formula	space group	case	theory	average volume per atom [Å^3/atom]
Hf4Ge4SeS3	I4mm	-	GGA-PBEsol	17.3
BiAgOSe	P4/nmm	+3% biaxial strain in the (110) plane	GGA-PBEsol	19.2